| compound | symmetry | case | theory | remark | result |
|---|---|---|---|---|---|
| BaNaP6 | Cm, No. 8 | - | LDA | - | N(E) within ~0.4 eV of E_F 0.206 states/eV per atom |
| CsKSiF6 | F-43m | - | LDA | - | highest Γ-point phonon frequency of the simulation cell 735.9 cm⁻¹; Hill shear modulus 7.75 GPa; polycrystalline Young's modulus (Hill) 21.21 GPa; mixing enthalpy with respect to Fm-3m Cs2SiF6 and Fm-3m K2SiF6 27.25 meV/atom; isotropic Poisson ratio (VRH) 0.369; longitudinal acoustic velocity (polycrystalline average) 3.223 km s⁻¹ |
| SrAlSnH | P3m1 | Si substituting for Sn, 1 in 9 | r²SCAN | - | cell length a 4.463 Å; c-axis length 5.104 Å; average nearest-neighbor distance at the 3-coordinate dopant site 2.500 Å; atomic volume change ΔΩ/Ω_0 -1.634 % |
| CrO3 | Ama2, No. 40 | V_{O}^{×} defect (site 2 of 3), 32-atom cell | r2SCAN+rVV10 | doubtful | maximum spin magnetic moment on a single atom 0.794 μ_B |